First-principles data

TM predicts that NbMo2Se4Te2 in P-6m2 has a calculated bandgap of 0.00 eV.
rVV10 predicts that C28H30O2S2 in P-1 has a calculated bandgap of 0.61 eV.